YPdHgGe2 [I-4m2]
functional: MACE-MPA-0 (machine-learned potential)
lowest optical phonon at the zone centre (negative if imaginary): 25.21 cm⁻¹

PbHgSTe [Cm]
functional: HSE06
remark: doubtful
theoretical smallest direct gap: 1.263 eV

HfGe4SiN8 [R3m]
functional: GW (G0W0 from r2SCAN)
theoretical band gap: 2.6 eV

NaLiAu2Pb2Te4 [P2], -1% [100] uniaxial strain
functional: r2SCAN
theoretical smallest direct gap: 1.771 eV

Ba2LaO3F [P4/nmm]
functional: r2SCAN+D3(BJ)-ATM
theoretical band gap: 2.9 eV

CsRb2Au3P2 [R-3m]
functional: SCAN
hole mass (harmonic mean over directions): 0.621 m_e

CuAu2In4 [R-3m]
functional: PET-OMat-S (machine-learned potential)
shear modulus (Hill average): 13.88 GPa
Young's modulus (Hill average): 38.84 GPa
elastic constant C11: 74.64 GPa
elastic constant C12: 62.39 GPa
elastic constant C13: 47.41 GPa
elastic constant C33: 119.6 GPa

ordered Ba0.5Ca0.5N6 [Pm]
functional: r2SCAN+SOC
energy of formation: -0.2 eV/atom

Fe2MnCo5Al4 [I4/mmm]
functional: r2SCAN+rVV10
density of states within about 0.4 eV of the Fermi level: 0.318 states/eV per atom
spin polarisation near the Fermi level: 15.65 %
largest spin moment on one atom: 3.320 μB
energy of mixing from FeCo3Al2 and FeMn3Al2 in the P4/mmm structure: 26.10 meV/atom

CaMg2Sb2 [P-3m1], under 2 GPa
functional: PBEsol
bulk modulus: 51 GPa

Ba6In2ON [Fm-3m]
functional: HSE06
bulk modulus: 33 GPa

In2Al4P3As3 [P3m1]
functional: PET-OMAD-S (machine-learned potential)
remark: without LO-TO splitting
top optical phonon: 443 cm-1